At the HSE level, C₈H₁₁FN₆O₇ [Cc] shows a theoretical least direct gap of 3.56 eV and a theoretical band gap with spin-orbit coupling of 3.54 eV.
At the HSE level, H4 S1 Tm2 [R-3m] (remark: 4f levels left out) shows a theoretical least direct gap of 2.10 eV.